* a Si dangling bond (backed by three O) near the interface of SiO2 on Si0.75Ge0.25(001) strained to Si, 3.6 Å into the amorphous SiO2 from interface 2, total charge 0, reaction: Si-Cl + H2O → Si-OH + HCl: DFT-r2SCAN (remark: one path at one site in one model; the reactants have a lower arrangement; not checked against measurements) forward barrier 1.14 eV, reaction energy (final less initial state) -0.19 eV
* Al(N(CH3)2)I2 adsorbed on Al-terminated θ-CuAl2(001): RPBE//rev-vdW-DF2 (remark: the same calculation in rev-vdW-DF2 missed its lab check) adsorption energy (negative if bound) -1.15 eV, formation energy (against Al(s), CH4(g), NH3(g), HI(g) and H2(g)) -0.96 eV
* a 3-atom Al cluster on θ-TaN(0001), with a full layer of NH in the places of the next N, lowest heaped or upright form: DFT-PBEsol (remark: an idealized termination) shortest Al-Al distance within the cluster 2.65 Å, shortest distance to a surface N atom 1.92 Å, net Bader charge on the cluster 2.80 e, net Hirshfeld spin moment on the cluster 0.0 μB, adhesion energy against the free cluster frozen in this shape (positive if bound) 5.73 eV
* monoclinic HfO2, N_O center, O site with 3 Hf ligands, mean bond length 2.08 Å, net spin moment 1 μB when the charge is +2 and 0 μB when it is +1, metastable geometry at charge +1: DD-r²SCAN (remark: it has rearranged away from the named sites; one charge is never the lowest (negative U); such barriers missed their lab check, and real ones can be far lower) Marcus capture barrier (electron capture at charge +2) 0.95 eV
* the gas-phase abstraction Pt(CH3)2(cod) + OH → Pt(cyclo[CH2CH2CHCHCH2CHCHCH])(CH3)2 + H2O, cod: 1,5-cyclooctadiene: PW6B95-D3(BJ)//ωB97X-D3(BJ) (remark: the same calculation in ωB97M-V missed its lab check on transition metals' reaction enthalpies) reaction enthalpy at 298 K -123.1 kJ/mol
* clean Mo(110), reaction [CH3O3S]* + MoCl5 → Cl* + [CH3O3S]MoCl4* at a full inhibitor layer of methanesulfonic acid (bound by MeSO3H → CH3SO3* + ½ H2; 5.9 per nm²), less one molecule per cell,, 1.54 nm² slab cell, gas phase at 10 Pa: transition-state theory on optB88-vdW//r²SCAN+rVV10 (remark: not checked against measurements; each molecule is taken to wait as the bound ion; from a constrained structure, not a true saddle; the adsorbed precursor is ionized, so this holds only at about one per cell; the reference layer relaxed to a lower form; the top may be a constrained point on the way into the layer; with estimated vibrations) Arrhenius activation energy of the reaction from the adsorbed state (400 °C) 1.91 eV, log10 of the rate constant of the reaction from the adsorbed state in s⁻¹ (400 °C) -2.3, log10 of the forward rate per site in s⁻¹, ignoring the reverse reaction (400 °C) -2.3
* the reaction CHCHCH* → C2H2* + CH* on Si-terminated PtSi(011) (axes b < a < c): harmonic transition-state theory on rev-vdW-DF2 (remark: this method missed its lab check on barriers; the surface itself rearranges) log10 of the forward rate constant in s⁻¹ (200 °C) -12.7, log10 of the forward rate constant in s⁻¹ (300 °C) -8.1, log10 of the forward rate constant in s⁻¹ (400 °C) -4.9, log10 of the backward rate constant in s⁻¹ (300 °C, per site at unit coverages) 3.0
* polar orthorhombic (space group No. 29, Pca2_1) ZrO2 containing Mo on 6.25% of cation sites and compensating cation-site vacancies on 3.12% of cation sites, unstressed, one Zr29Mo2O64 special quasi-random structure, single-domain, long axis labelled 1, positive 3 along the polarization relative to the fluorite parent phase: DFT-PBEsol (remark: not checked against measurements) piezoelectric constant d33 -3.1 pm/V, piezoelectric constant d31 -8.2 pm/V, piezoelectric constant d32 -2.8 pm/V, piezoelectric constant d15 -5.6 pm/V, piezoelectric constant d24 8.9 pm/V, piezoelectric constant d33,f of a clamped film (along c) -6.12 pm/V
* SiMe(NMe2)3 adsorbed on α-cristobalite SiO2(101) with 4.9 single silanols per nm², intact molecule, surface coverage 0.61 nm^-2: rev-vdW-DF2//r²SCAN+rVV10 (remark: the same calculation in r2SCAN+rVV10 missed its lab check) adsorption energy (negative if bound) -0.94 eV
* (2×1)-reconstructed Ge(100) surface with each dimer atom capped by a single H, etch step (*Ge)2(*GeH)GeH + CF2(g) → (*Ge)2GeH-CF2-*GeH (CF2 inserting into the Ge-Ge dimer bond), in-plane cell area of 1.28 nm²: HSE06-D3(BJ)//r²SCAN+rVV10 (remark: its k-points omit Γ, so the gap may be too wide) calculated gap of the thin slab with its surface states (before the step) 1.74 eV, highest occupied level of the slab (before the step, relative to vacuum) -5.11 eV, lowest unoccupied level of the slab (before the step, relative to vacuum) -3.37 eV, calculated gap of the thin slab with its surface states (at the transition state) 1.50 eV, calculated gap of the thin slab with its surface states (with the products adsorbed) 1.84 eV
* Ru (space group #194), freestanding 1.41 nm thick membrane with (10-10) surface orientation, made, 12-atomic-layer slab, Ru-terminated on both sides with an unrelaxed first interlayer spacing of 0.78 Å: PBEsol on rescaled r²SCAN geometries (remark: functionals differ widely on its moments) density of states at the Fermi level 1.27 states/(eV atom)
* amorphous In-Ga-O with In:Ga = 3:1, O atom (bonded to 2 In and 1 Ga; 2.15 Å from the defect) at an O vacancy holding two H (charge +2; as one H on metal and a hydroxyl; the missing O was bonded to 1 In and 2 Ga; nearest metals In at 1.8 Å, Ga at 1.8 Å, Ga at 2.7 Å, Ga at 2.9 Å and Ga at 3.5 Å): LAK on r²SCAN geometries (remark: such values missed their lab check; a learned potential made the glass) quadrupole coupling C_Q of ¹⁷O 4.21 MHz
* Σ43 (335)[1-10] symmetric tilt grain boundary in rock-salt TaC: RPBE (remark: not checked against measurements) grain boundary energy 2.014 J/m²
* amorphous In-Ga-Zn oxide (In:Ga:Zn = 1:1:2), O atom (bonded to 1 In, 1 Ga and 1 Zn at 1.80 to 2.14 Å), defect-free, quenched sample 4: HSE06 on r²SCAN geometries (remark: such values missed their lab check; a learned potential made the glass) quadrupole coupling C_Q of ¹⁷O 5.90 MHz
* (2×2) phase of fcc-site O on Ir(111) at 1/4 ML coverage, Ir atom (bonded to H and 9 C) of intact adsorbed (1,3-cyclohexadiene)(methylcyclopentadienyl)iridium, 0.98 nm⁻² coverage: PBEsol ΔSCF on r²SCAN+rVV10 geometries (remark: its lab check passed, but had no case like this; less sure for a transition metal in a compound) core-level Ir 4f7/2 binding energy (from the Fermi level, calibrated to one measured line) 61.75 eV, core-level Ir 4f7/2 binding-energy shift (relative to the substrate's own line) 0.94 eV
* Si(001)-(2×1):H surface (termination intact outside the sites involved), band of the twist of SiH2 bonded to Cl and Si (one mode per cell) at the reacting site after the step SiH2Cl2(g) → SiH2Cl* + Cl* (at the two atoms of one dimer (bare Si and bare Si)), simulation cell of 2.4 nm²: r²SCAN+rVV10 (remark: not checked against measurements; this method's intensities are noisy on Si and Ge, and weak ones by twofold or more; the product may have lower forms) infrared intensity (per cell, field normal to the surface) 0.0 km/mol
* dangling bond of C3≡Si• type near the Al2O3/4H-SiC(0001) interface, 0.9 Å into the 4H-SiC from interface 1, the Si face, (0001), of 4H-SiC against Al2O3, total charge 0, reaction: Si• + H2 → Si-H + H: r²SCAN+rVV10 (remark: one path at one site in one model; a doubtful saddle; no saddle lies above both ends; the H2 is bound to the site; the same calculation in HSE06 missed its lab check) energy of the transition state relative to the neutral dangling bond alone and H2 in the gas 0.98 eV
* monolayer h-BN, etch step F2(g) → F (near the surface, with no covalent bond to it) + F (on 1 B) (F2 breaking its F-F bond), 1.35 nm² cell: r²SCAN+rVV10 (remark: a structure isn't fully relaxed) zero-point correction to the reaction energy (from the separated reactants to the product) -0.05 eV
* solid Al(iPr-amd)3, molecular crystal, space group R3, 1 formula unit per primitive cell, hypothetical packing copied from the In analogue, an ordered model of a disordered crystal: rev-vdW-DF2 (remark: this method missed its lab check on differences between like compounds; probably too high, as the crystal has no thermal expansion or disorder) sublimation entropy at 298 K and 1 bar 262 J/(mol K)
* unsupported 6-cation-layer Hf0.5Zr0.5O2 (100) slab cleaved from the antipolar Pbca phase, bare slab biaxially strained by +3%, Hf and Zr on alternating cation planes, indices based on a 10.0 × 5.2 × 5.1 Å unit cell: r²SCAN+rVV10 (remark: not checked against measurements) spacing between cation layers 1 and 2 (counted from the surface, mean of both faces) 2.177 Å, spacing between cation layers 2 and 3 (counted from the surface, mean of both faces) 2.659 Å, spacing between cation layers 3 and 4 (counted from the surface, mean of both faces) 2.221 Å
* gaseous TaH3, name: tantalum trihydride: PBE0-D3(BJ)//ωB97X-D3(BJ) (remark: not checked against measurements) vertical ionization energy 7.99 eV, adiabatic ionization energy 7.80 eV, vertical electron affinity 0.80 eV, adiabatic electron affinity 0.93 eV, anion vertical detachment energy 1.11 eV
* interstitial hydrogen in amorphous indium gallium zinc oxide (In:Ga:Zn = 2:3:1), average over sites: HISS (remark: a learned potential made the glass; not checked against measurements) lowest single-hop barrier (charge +1, the proton moves to another O) 0.71 eV
* clean (110) surface of NiAl, surface Ni atom (bonded to 6 Al and 4 Ni, and to As of the adsorbate; level with the adsorbate-free surface's top heavy atom) beside intact adsorbed AsH3, 1.08 nm⁻² coverage: RPBE ΔSCF on r²SCAN+rVV10 geometries (remark: its lab check passed, but had no case like this; at best metastable, as a reacted form is lower) core-level Ni 2p3/2 binding energy (from the Fermi level, calibrated to one measured line) 852.95 eV, core-level Ni 2p3/2 binding-energy shift (relative to the substrate's own line) 0.08 eV
* ZnGaInO4 (space group #10), Au_Ga center, cation-ordered structure, total magnetic moment 0 μB for q = 0 and 1 μB for q = -1: HISS + one-dimensional multiphonon theory with HSE06 coupling (remark: other routes probably dominate; such values missed their lab check badly, and real capture can be far faster) direct multiphonon capture cross-section at 300 K (hole capture at charge -1) 7.4e-23 cm²
* dissociative electron capture by gaseous OsO2Cl to give OsO2 + Cl⁻: PBE0-D3(BJ)//ωB97X-D3(BJ) (remark: not checked against measurements) thermochemical threshold energy at 0 K 0.62 eV
* gaseous ZnCl(OEt), name: chloro(ethoxo)zinc: ωB97M-V//ωB97X-D3(BJ) (remark: not checked against measurements) vertical ionization energy 9.87 eV, adiabatic ionization energy 9.48 eV, adiabatic electron affinity 0.77 eV, anion vertical detachment energy 2.13 eV
* gas-phase reaction Ti(vinyl)(OMe)3 → TiH(OMe)3 + C2H2: ωB97M(2)//PBE0-D3(BJ) (remark: not checked against measurements) reaction enthalpy at 298 K 172.0 kJ/mol
* an isolated pair of neutral N and Ne atoms, lowest electronic state found, head-on collision, by centre-of-mass energy: scalar-relativistic r²SCAN (remark: not checked against measurements) distance of closest approach (at 1 eV) 1.857 Å, distance of closest approach (at 3 eV) 1.575 Å, distance of closest approach (at 10 eV) 1.106 Å, distance of closest approach (at 30 eV) 0.837 Å, distance of closest approach (at 100 eV) 0.612 Å, distance of closest approach (at 300 eV) 0.436 Å
* amorphous In-Ga-Zn oxide (In:Ga:Zn = 2:1:2), In atom (bonded to 5 O; to 6 O without the defect; 2.35 Å from the defect) at an O vacancy holding one H (charge +1; as H on metal; the missing O was bonded to 2 In and 2 Zn; nearest metals In at 2.1 Å, In at 2.3 Å, Zn at 2.5 Å, Zn at 3.1 Å and In at 3.7 Å): HSE06 on r²SCAN geometries (remark: such values missed their lab check, which had only other elements; a learned potential made the glass) quadrupole coupling C_Q of ¹¹⁵In -160 MHz
* the reaction Co(cyclo[C(CHCH3)CHCHCHCH])* → Co* + cyclo[C(CHCH3)CHCHCHCH]* on Co(0001): RPBE//rev-vdW-DF2 (remark: this method puts whole depositions too far uphill) reaction energy (each species adsorbed separately) -0.04 eV
* elementary step NbI4* + * → NbI3* + I* on NbSi2(10-12) with Si termination: RPBE//rev-vdW-DF2 (remark: the surface itself rearranges) activation barrier from the adsorbed reactant 0.19 eV
* gas-phase dissociation Ru(dmbd)(CO)3⁻ (rearranged) → Ru(dmbd)(CO)2⁻ + CO, dmbd: 2,3-dimethylbutadiene: ωB97M-V//ωB97X-D3(BJ) (remark: not checked against measurements) dissociation energy at 0 K 0.64 eV